At the DFT (r2SCAN) level, 211 MAX phase V<sub>2</sub>AlC (remark: not checked against measurements) shows a ħ²ω_p² (Drude, E ∥ a) of 22.8 eV² and a ħ²ω_p² (Drude, E ∥ c) of 5.18 eV².